{"formula": "MgZn2O3", "sg": "P3m1", "case": "at 2 GPa", "xc": "GGA-PBE", "lattice parameter a [Å]": 3.254, "lattice parameter c [Å]": 7.928, "D_calc [g/cm³]": 4.639, "average nearest-neighbor distance [Å]": 1.985, "shortest O nearest-neighbour distance [Å]": 1.977, "longest O bond length in the first coordination shell [Å]": 1.998}
{"formula": "BaCaHf2O6", "sg": "Pmm2", "xc": "GGA-PBEsol", "lattice parameter a [Å]": 4.098, "unit cell dimension b [Å]": 5.801, "lattice parameter c [Å]": 5.870, "D_calc [g/cm³]": 7.501, "average nearest-neighbor distance [Å]": 2.147}